First-principles data

Q: What does derived from AFQMC on cohesion (with the RPA's size correction) give for ZnMo2O7 (P1, No. 1)?
A: The correlation contribution to the cohesive energy is 3.07 eV per atom.

Task: estimate the derived from AFQMC on cohesion (with the RPA's size correction) result for LiCd2AuS4 (Cmmm, No. 65).
Answer: correlation contribution to the cohesive energy 1.54 eV per atom

Q: What does derived from AFQMC on cohesion (with the RPA's size correction) give for RbAgMoS4 (I-4, No. 82)?
A: The correlation contribution to the cohesive energy is 2.42 eV per atom.

Task: estimate the derived from AFQMC on cohesion (with the RPA's size correction) result for Ge2TeO6 (P-31m, No. 162).
Answer: correlation contribution to the cohesive energy 2.45 eV per atom

Q: What does derived from AFQMC on cohesion (with the RPA's size correction) give for Cd4TeSeS2 (I-42m)?
A: The correlation contribution to the cohesive energy is 1.08 eV per atom.